First-principles data

| Crystal | Space group | Case | Method | Result |
|---|---|---|---|---|
| Si3GeSn2 | Imm2 | +2% biaxial strain in the (001) plane, other dimensions held | GFN1-xTB (tight binding) | energy relative to the unstrained cell 9.321 meV/atom; mean in-plane stress, positive in tension 2.814 GPa |
| In6As5Sb | Pm | +1.5% shear strain between [010] and [100] | r2SCAN | energy relative to the unstrained cell 0.580 meV/atom; shear stress 0.424 GPa |
| Bi2O3 | Fd-3m | -0.5% biaxial strain in the (111) plane | rev-vdW-DF2 | energy relative to the unstrained cell 0.375 meV/atom; mean in-plane stress, positive in tension -0.400 GPa |
| ZnCdMgO3 | No. 156 | under uniaxial strain of +4.5% in the [0001] direction | PBE+D3 | energy relative to the unstrained cell 13.29 meV/atom; uniaxial stress, positive in tension 7.413 GPa |
| ordered Cd0.25Zn0.75Se0.5Te0.5 | No. 6 | -2.4% (001) biaxial strain | PBEsol | energy relative to the unstrained cell 9.444 meV/atom; mean in-plane stress, positive in tension -2.282 GPa |
| orthorhombic silver selenide | - | +0.75% (001) biaxial strain | PET-MAD-S 1.6 (machine-learned potential) | energy relative to the unstrained cell 0.450 meV/atom; mean in-plane stress, positive in tension 0.498 GPa |
| wurtzite gallium nitride | No. 186 | +1.2% (0001) biaxial strain | Stillinger-Weber (force field) | energy relative to the unstrained cell 4.193 meV/atom; mean in-plane stress, positive in tension 4.826 GPa |
| ordered In0.5AlGa0.5S3 | No. 146 | +3.6% (11-20) biaxial strain | PET-MAD-S 1.6+D3(BJ) (machine-learned potential) | energy relative to the unstrained cell 23.58 meV/atom; mean in-plane stress, positive in tension 5.328 GPa |
| ordered Sn0.25Si0.25Ge0.5 | No. 115 | -3% [100] uniaxial strain, lateral dimensions fixed | PBE+D3(BJ) | energy relative to the unstrained cell 9.141 meV/atom; uniaxial stress, positive in tension -3.824 GPa |
| ordered Ge0.5Sn0.5I2 | - | isolated sheet, biaxially strained in plane by -1.5% | PBE | energy relative to the unstrained cell 2.180 meV/atom; mean in-plane stress, positive in tension -0.393 N/m |
| WGeSiO6 | No. 3 | +1% (001) biaxial strain | PET-MAD-S 1.6 (machine-learned potential) | energy relative to the unstrained cell 1.432 meV/atom; mean in-plane stress, positive in tension 1.473 GPa |
| 8H-zinc sulfide | - | -0.5% (10-10) biaxial strain | SevenNet-l3i5+D3(BJ) (machine-learned potential) | energy relative to the unstrained cell 0.388 meV/atom; mean in-plane stress, positive in tension -0.629 GPa |